SiGe₅N₈ (space group Pm), neutral silicon-on-germanium antisite (Si_Ge) (site 1 of 5), relative to the pure elements, supercell of 42 atoms; r2SCAN+D3(BJ) (remark: doubtful: it includes the strain energy of another functional's geometry); energy of formation: -2.42 eV